Simulation summary

We ran r2SCAN on ScCdNi₄ [#216] (-2% uniaxial deformation along [001]) and found that its density is 8.296 g/cm³, its mean distance to the nearest neighbour is 2.516 Å, its shortest distance from Ni to its first shell of neighbours is 2.384 Å, its longest distance from Ni to its first shell of neighbours is 2.435 Å and its mean transverse strain is 0.675 %.
When ordered Mg₀.₂Zn₀.₈S₀.₆Te₀.₄ [#119] is calculated with r2SCAN, the density is 4.466 g/cm³, the mean distance to the nearest neighbour is 2.460 Å, the lattice constant a is 4.066 Å, the lattice constant c is 28.66 Å and the mean distance from the Zn site to its 4 nearest neighbours is 2.436 Å.
When AgCuGa2Se4 [I-42m] is calculated with r2SCAN, the density is 5.586 g/cm³, the mean distance to the nearest neighbour is 2.442 Å, the lattice constant a is 5.624 Å, the lattice constant c is 11.78 Å and the mean distance from the Se site to its 4 nearest neighbours is 2.477 Å.
When Re₉C₂N [#189] is calculated with r2SCAN, the density is 19.29 g/cm³, the mean distance to the nearest neighbour is 2.286 Å, the lattice constant a is 4.899 Å, the lattice constant c is 7.101 Å, the mean distance from N to its 6 nearest neighbours is 2.151 Å and the mean distance from C to its 6 nearest neighbours is 2.146 Å.
When HfV₂O₄ [#74] is calculated with HSE06, the density is 7.854 g/cm³, the mean distance to the nearest neighbour is 2.088 Å, the lattice constant a is 6.603 Å, the lattice constant b is 6.607 Å, the lattice constant c is 6.675 Å and the mean distance from the Hf site to its 4 nearest neighbours is 2.077 Å.
When CaZn2Ge2 [Fmmm] is calculated with r2SCAN, the density is 5.477 g/cm³, the mean distance to the nearest neighbour is 2.662 Å and the mean distance from Ge to its 5 nearest neighbours is 2.535 Å.
When Ga₃P₂Sb [#8] is calculated with r2SCAN, the density is 4.745 g/cm³, the mean distance to the nearest neighbour is 2.404 Å, the lattice constant a is 17.50 Å, the lattice constant b is 4.014 Å, the lattice constant c is 8.045 Å and the β of the conventional cell is 103.4 °.
When Ta₂V [#139] is calculated with PBEsol, the density is 14.15 g/cm³, the mean distance to the nearest neighbour is 2.715 Å, the lattice constant a is 3.170 Å, the lattice constant c is 9.643 Å and the mean distance from the V site to its 8 nearest neighbours is 2.715 Å.
We ran r2SCAN+D3(BJ) on ordered Al₀.₅In₀.₅Se₂ [#12] and found that its density is 5.218 g/cm³, its mean distance to the nearest neighbour is 2.476 Å, its lattice constant a is 22.36 Å, its lattice constant b is 3.771 Å, its lattice constant c is 7.023 Å and its β of the conventional cell is 100.4 °.
When Zn₂CdHg₃O₆ [#1] is calculated with PBEsol, the density is 8.672 g/cm³, the mean distance to the nearest neighbour is 2.040 Å, the lattice constant a is 5.909 Å, the lattice constant b is 5.965 Å, the lattice constant c is 6.133 Å and the mean distance from Cd to its 4 nearest neighbours is 2.192 Å.
We ran r2SCAN on ordered PbHg₀.₅Zn₁.₅O₃ [#156] and found that its density is 8.179 g/cm³, its mean distance to the nearest neighbour is 2.092 Å, its lattice constant a is 3.400 Å, its lattice constant c is 18.39 Å and its mean distance from the Pb site to its 4 nearest neighbours is 2.380 Å.
We ran r2SCAN on TiW3B4 [Pmm2] and found that its density is 12.97 g/cm³, its mean distance to the nearest neighbour is 2.088 Å, its lattice constant a is 3.081 Å, its lattice constant b is 3.177 Å, its lattice constant c is 8.406 Å and its mean distance from the Ti site to its 7 nearest neighbours is 2.339 Å.
We ran r2SCAN on TiAuSi₂ [#123] and found that its density is 8.348 g/cm³, its mean distance to the nearest neighbour is 2.720 Å, its lattice constant a is 4.080 Å, its lattice constant c is 3.598 Å and its mean distance from the Si site to its 12 nearest neighbours is 2.775 Å.
We ran r2SCAN on Ca₂IrRhAg [#8] and found that its density is 7.577 g/cm³, its mean distance to the nearest neighbour is 2.710 Å, its mean distance from Rh to its 10 nearest neighbours is 2.916 Å and its mean distance from Ir to its 10 nearest neighbours is 2.916 Å.
We ran r2SCAN on LaPd2Al [Pmmn] and found that its density is 7.457 g/cm³, its mean distance to the nearest neighbour is 2.715 Å, its lattice constant a is 4.384 Å, its lattice constant b is 6.911 Å, its lattice constant c is 5.567 Å and its mean distance from the La site to its 14 nearest neighbours is 3.333 Å.
We ran PBEsol on Ni₇PdSi₄ [#121] and found that its density is 6.986 g/cm³, its mean distance to the nearest neighbour is 2.282 Å, its lattice constant a is 5.196 Å, its lattice constant c is 11.09 Å and its mean distance from the Ni site to its first shell of neighbours is 2.497 Å.
When AgMg₂Ga [#160] is calculated with r2SCAN, the density is 4.987 g/cm³, the mean distance to the nearest neighbour is 2.880 Å, the lattice constant a is 3.101 Å, the lattice constant c is 27.12 Å and the mean distance from the Mg site to its 12 nearest neighbours is 2.993 Å.
When TiAgCl₆ [#2] is calculated with PBEsol, the density is 3.015 g/cm³, the mean distance to the nearest neighbour is 2.335 Å, the lattice constant a is 5.619 Å, the lattice constant b is 6.518 Å, the lattice constant c is 6.792 Å and the mean distance from the Cl site to its first shell of neighbours is 2.373 Å.
When ordered CsK₀.₂₅Rb₀.₇₅Te [#215] is calculated with r2SCAN, the density is 3.325 g/cm³, the mean distance to the nearest neighbour is 3.773 Å, the lattice constant a is 8.742 Å, the mean distance from Rb to its 4 nearest neighbours is 3.797 Å and the mean distance from K to its 4 nearest neighbours is 3.749 Å.
When Ag₂CuAsSe₄ [#82] is calculated with r2SCAN, the density is 5.715 g/cm³, the mean distance to the nearest neighbour is 2.453 Å, the lattice constant a is 5.972 Å, the lattice constant c is 10.92 Å and the mean distance from the As site to its 4 nearest neighbours is 2.395 Å.
When ordered La₂Se₀.₇₅S₂.₂₅ [#6] is calculated with HSE06, the density is 5.278 g/cm³, the mean distance to the nearest neighbour is 2.914 Å, the lattice constant a is 7.695 Å, the lattice constant b is 4.165 Å, the lattice constant c is 16.07 Å and the β of the conventional cell is 90.05 °.
When Zr3HfSi4 [Pm] is calculated with r2SCAN, the density is 6.705 g/cm³, the mean distance to the nearest neighbour is 2.595 Å, the lattice constant a is 5.292 Å, the lattice constant b is 3.789 Å, the lattice constant c is 6.971 Å and the β of the conventional cell is 90.12 °.
When Ga₂AlSb₃ [#156] is calculated with HSE06, the density is 5.062 g/cm³, the mean distance to the nearest neighbour is 2.660 Å, the lattice constant a is 4.336 Å, the lattice constant c is 21.43 Å and the mean distance from the Sb site to its 4 nearest neighbours is 2.663 Å.
We ran r2SCAN on silicon-III ((110) in-plane biaxial strain of +1%) and found that its density is 2.506 g/cm³, its mean distance to the nearest neighbour is 2.321 Å, its shortest distance from Si to its first shell of neighbours is 2.320 Å, its longest distance from Si to its first shell of neighbours is 2.412 Å and its strain normal to the (110) plane is -0.431 %. When Si (Si-III (gamma), cubic, Ia-3) is measured, the density is 2.559 g/cm³ (metastable, after pressure release).